1. Y2SnC in P63/mmc: PET-OMat-S (machine-learned potential) volume 23 Å3/atom
2. Nb2Pd2SiGe in Pmn21: PBEsol volume 15 Å3/atom
3. Ca2ZnNSb in P4/mmm: PBEsol volume 20 Å3/atom
4. Ca4Co4BC3 in I4mm: PBEsol volume 15 Å3/atom
5. L12 Pd3Ag: EAM (force field) volume 15 Å3/atom
6. MgHgO2 in R-3m: HSE06 volume 13 Å3/atom
7. AgPdAu2Sn16 in P2: PET-OMAD-S (machine-learned potential) volume 24 Å3/atom
8. Y4Hf2As3P3 in Cm: BEEF-vdW volume 22 Å3/atom
9. CsTcF6 in R-3m: vdW-DF-C09 volume 17 Å3/atom
10. Y2HfAs3 in C2/m: PBEsol volume 22 Å3/atom
11. Tl2Ga2S3Te in Pm: HSE06 (remark: doubtful: it relaxed to a cell whose proportions differ from the given one's by over 8%) volume 27 Å3/atom
12. B2 ScAl in Pm-3m: PBEsol volume 19 Å3/atom
13. Ga2TeS in P63mc: r2SCAN+D3(BJ) volume 26 Å3/atom
14. CaIr2SiGe in P4/nmm: MACE-MPA-0 (machine-learned potential) volume 18 Å3/atom
15. BaSrIrGa in R3m: PBEsol volume 34 Å3/atom
16. CoPdMnNi in C2/m: PBEsol volume 12 Å3/atom